First-principles data

| Compound | Space group | Method | Remark | Energy of mixing from Cd2Hg3STe4 and Zn2Hg3STe4 in the R3m structure [meV/atom] |
|---|---|---|---|---|
| ZnCdHg3STe4 | Cm | PET-OMat-S (machine-learned potential) | doubtful: the cell and its end members may not have kept one structure | -1.958 |